crystal & space group & method & result \\
\hline
monoclinic C$_{14}$H$_{12}$CuN$_4$O$_4$ & C2/c & HSE06 & sizes of the largest moments within atomic spheres (Cu) 0.73 μB \\
Y2Zr2O7 & Fd-3m & r2SCAN & bulk modulus 177 GPa \\
tetragonal LaPtGa$_6$ & P4/mmm & r2SCAN & bulk modulus 94 GPa \\
hexagonal Ca$_3$MoN$_3$ & P6$_3$/m & r2SCAN & quadrupole coupling size (Mo) 15.0 MHz; highest NQR line (Mo) 4.49 MHz; field gradient Vzz (N) 3.91 ×10²¹ V/m²; field gradient's asymmetry (N) 0.60; quadrupole coupling size (N) 1.93 MHz; highest NQR line (N) 1.74 MHz \\
tetragonal VWRu$_2$ & P4/mmm & r2SCAN & field gradient Vzz (Ru) -1.22 ×10²¹ V/m²; field gradient's asymmetry (Ru) 0.00; quadrupole coupling size (Ru) 13.6 MHz; highest NQR line (Ru) 4.08 MHz \\
Mg2TeSe & Cm & r²SCAN+rVV10 & electron density of states mass 0.21 m_e; effective density of conduction states at 300 K 2.5e+18 per cm³; distance to the next conduction band 0.86 eV; hole mass 0.80 m_e; hole density of states mass 2.7 m_e; effective density of valence states at 300 K 1.1e+20 per cm³ \\
tetragonal Sr$_2$Ag$_4$ZnAl$_3$ & P-4m2 & r2SCAN & states at the Fermi level per eV per atom of its element (Sr 4d) 0.68; states at the Fermi level per eV per atom of its element (Ag 4d) 0.066; states at the Fermi level per eV per atom of its element (Zn 3d) 0.007; states at the Fermi level per eV per atom of its element (Al 3p) 0.78 \\
monoclinic AgCuZrSe$_3$ & P2$_1$/m & r2SCAN & nearest neighbours (Cu–Se) 2.38 Å; nearest neighbours (Zr–Se) 2.63 Å; nearest neighbours (Ag–Se) 2.77 Å \\